Formula & Symmetry & Case & Method & Computed smallest direct gap [eV] \\
\hline
Ag$_2$ClBr & P4/mmm & - & HSE06+D3(BJ) & 1.523 \\
ZrPtS$_4$ & C2/m & under biaxial strain of +1.5% in the (100) plane, other dimensions fixed & optB88-vdW & 0.786 \\
InBN$_2$ & P3m1 & - & HSE03 & 1.597 \\
In$_3$GaSe$_4$ & P3m1 & (0001) in-plane biaxial strain of +1% & HSE06@PBE & 0.680 \\